{"formula": "AlN", "case": "W_Al defect, charge +1, spin 1, about C3v symmetry, nucleus: W with 5 N at 1.97 to 2.72 Å, part of the defect and with the most spin", "xc": "HSE06", "remark": "transition-metal guests' couplings missed their lab check; much of the isotropic part may be the PAW potential's error; the PAW potential made test molecules' isotropic parts too large; the orbital term is left out, and may be large; the isotropic part lacks core polarization; in a test radical the isotropic part was over 25% off the all-electron value", "principal ¹⁸³W hyperfine coupling constant (smallest in magnitude) [MHz]": -110, "principal ¹⁸³W hyperfine coupling constant (second largest in magnitude) [MHz]": -142, "¹⁸³W principal hyperfine coupling constant of largest magnitude [MHz]": -142}